Simulation summary

With transition-state theory on optB88-vdW//r2SCAN+rVV10, we obtain for the reaction O-H* + Ru(EtCp)2 → O-Ru(EtCp)* + EtCpH (Ru(EtCp)2 = bis(ethylcyclopentadienyl)ruthenium) at a full inhibitor layer of trimethoxy(propyl)silane (bound by Si(nPr)(OMe)3 + H* → SiC5H13O2* + CH4O; 2.8 per nm²) on amorphous SiO2 with 4.1 OH per nm² (1.45 nm² cell, gas at 10 Pa) (remark: not checked against measurements; from a constrained structure, not a true saddle; one patch of a glass that a learned potential made; the slab has a lower form; with estimated vibrations) a log10 k_fwd (k_fwd in s⁻¹, adsorbed reactant) at 250 °C of -54.2.